First-principles data

LDA gives a Cl_{Te} center (next to 3 Sn) in HfSnSe2Te2 (P3m1) (substitution level 1/8) (remark: doubtful: it includes the strain energy of another functional's geometry) a substitution energy of -1.85 eV.
PBEsol predicts that a (10-10) slab of Ti2Si (P-62m) (slab thickness = 5.9 Å) has a surface energy of 2.60 J/m².